Simulation summary

- NbAl3 [I4/mmm], He migration by the interstitial mechanism, at the highest saddle for diffusion in three dimensions, He next to 1 Nb and 2 Al: r2SCAN energy ħω of the lower of the two He modes transverse to the diffusion path (frozen lattice) 61 meV, vibrational quantum of He for the higher of two modes orthogonal to the reaction coordinate (rigid host) 137 meV